First-principles data

[r²SCAN+rVV10] V₂IrCoGe₂ (Pm, monoclinic), Ru_Ir center (site 3 of 4), 1 in 8: substitution energy = 1.27 eV
[DFT (PBEsol)] orthorhombic MnAl₆, Cd_Mn center, 1 in 6: substitution energy = 3.07 eV
[MACE-MPA-0 (machine-learned potential)] LaPdIn₄ (P2₁/m, monoclinic), Cd_In center (6-fold site), 1 in 16: substitution energy = 0.13 eV
[DFT (PBEsol)] La₂AuCu₄Si₃ (C222, orthorhombic), In_Si center (4-fold site), 1 in 9: substitution energy = 0.22 eV
[rev-vdW-DF2] rocksaline MgMoN₂, Ca_Mg center, 1 in 8 (remark: doubtful: it includes the strain energy of another functional's geometry): substitution energy = -0.08 eV
[DFT-LDA] Mg₃Sn₂ZnO₆ (Pm, monoclinic), Sb_Sn center (site 1 of 2), 1 in 4 (remark: doubtful: it includes the strain energy of another functional's geometry): substitution energy = 1.48 eV
[PET-OMat-S (machine-learned potential)] Cu₂InBi₂Se₂O₄ (I4/mmm, tetragonal), Sn_In center, 1 in 4 (remark: doubtful: it includes the strain energy of another functional's geometry): substitution energy = 0.23 eV
[r2SCAN meta-GGA] cubic hafnium pyrovanadate (Pa-3, cubic), La_Hf center, 1 in 4 (remark: doubtful): substitution energy = 3.13 eV
[DFT (PBEsol)] Sr₃Pd₄Sn₇ (P-1, triclinic), Au_Pd center (5-fold site), 1 in 8: substitution energy = 0.39 eV
[r2SCAN meta-GGA] beta1-Cu3Al (Fm-3m), Bi substituting for Al, 1 in 8 (remark: doubtful): substitution energy = 2.63 eV
[HSE06 hybrid DFT] Lu₂TiSiO₇ (Cm, monoclinic), S_O center (site 3 of 5), 1 in 21 (remark: doubtful: it includes the strain energy of another functional's geometry): substitution energy = 3.84 eV
[DFT (PBEsol)] Ti₈Al (I4/mmm, tetragonal), Hf_Ti center (next to 2 Al and 10 Ti), 1 in 24: substitution energy = 0.16 eV
[optB88-vdW] barium chromate (I4₁/a, tetragonal), Mo_Cr center, 1 in 10 (remark: doubtful: it includes the strain energy of another functional's geometry): substitution energy = -0.53 eV
[PET-OMat-S (machine-learned potential)] Mg₃Cd₃S₂Se₄ (P3m1, trigonal), Br_S center (next to 4 Mg), 1 in 8: substitution energy = 0.64 eV
[BEEF-vdW] ilmenite-type zinc metastannate, Nb_Zn center, 1 in 8 (remark: doubtful: it includes the strain energy of another functional's geometry): substitution energy = -1.14 eV
[r2SCAN meta-GGA] CoCrFeO₄ (Imma, orthorhombic), Ni_Fe center, 1 in 4 (remark: not the ground state): substitution energy = 1.60 eV
[r²SCAN+SOC] Ca₂PtGe₂ (C2/m, monoclinic), Pb_Ge center (4-fold site), 1 in 12 (remark: doubtful: it includes the strain energy of another functional's geometry): substitution energy = 0.59 eV
[r²SCAN+D3(BJ)] orthorhombic ruthenium diboride, Mg_Ru center, 1 in 8: substitution energy = 2.49 eV
[HSE06 hybrid DFT] HfFeCoGa (F-43m, cubic), Sn_Ga center, 1 in 8: substitution energy = 1.35 eV
[DFT (PBEsol)] Mo₄Ni₃ (Cmmm, orthorhombic), Fe_Mo center (15-fold site), 1 in 16: substitution energy = 0.40 eV
[r²SCAN+D3(BJ)] AuPSe₄ (P-1, triclinic), Te_Se center (site 3 of 4), 1 in 24: substitution energy = 0.36 eV
[SCAN] La₂TaNbO₈ (C2, monoclinic), As_O center (site 1 of 4), 1 in 16 (remark: doubtful: it includes the strain energy of another functional's geometry): substitution energy = 7.56 eV
[r2SCAN meta-GGA] LaAgIn₅ (P4/mmm, tetragonal), Sr_La center, 1 in 4: substitution energy = 0.77 eV
[MACE-MPA-0 (machine-learned potential)] Bi₄As₃ (R-3m, rhombohedral), Sb_Bi center (3-fold site), 1 in 16 (remark: doubtful: it relaxed to a cell whose proportions differ from the given one's by over 8%): substitution energy = -0.12 eV